Task: estimate the HSEsol result for Pt replacing Au in Ca5Au2Sn (Fmmm) (1 in 8).
Answer: DOS within ~0.4 eV of E_F 0.468 states/eV per atom

Q: What does WC give for the (10-10) surface of RbNiBr3 (P63/mmc) (6.3 Å film) (remark: not the ground state)?
A: The maximum spin magnetic moment on a single atom is 1.380 Bohr magnetons.

Q: What does DFT-PBEsol give for Cr2Co3Ni3 (Fmmm) (remark: doubtful)?
A: The formation energy from the elements is 0.0 eV per atom.

Q: What does DFT (LDA) give for the (111) surface of Fe (Fm-3m) (5.9 Å film) (remark: doubtful: it includes the strain energy of another functional's geometry)?
A: The specific surface energy is 3.3 J m-2.
Experimentally, Fe (Im-3m) has a mean surface energy of 2 J/m².

Q: What does DFT-HSE06 give for Mn substituting for W in CaWO4 (I41/a) (25% Mn)?
A: The unit-cell parameter a is 5.212 Å, the length of lattice vector c is 11.52 Å, the mean distance between the dopant and its 4 nearest neighbours is 1.632 Å and the ΔV_atom/V_atom is -0.931 %.

Task: estimate the PBEsol+D3(BJ) result for a sheet of Sb6Se4Te5 (C2/m) (2 layers).
Answer: conduction band minimum below the vacuum level 4.8 eV

Q: What does DFT-HSE06 give for ordered IrIn0.2Ga0.8 (110) (P4/mmm) (8.5 Å film)?
A: The calculated bandgap energy is 0.0 eV.

Task: estimate the DFT-r2SCAN result for Hf3UN4 (Pm-3m).
Answer: formation energy from the elements -1.8 eV per atom